First-principles data

- bare GaAs(110), reaction H2O → OH* + H* (dissociative adsorption), 1.35 nm² cell: r2SCAN+rVV10 d(H–As) at the TS (bond formed) 1.69 Å, d(O–Ga) at the TS (bond formed) 1.88 Å, TS bond length of the H–O bond that is cleaved 1.47 Å, minimum possible magnitude of the imaginary frequency at the saddle point 741 cm-1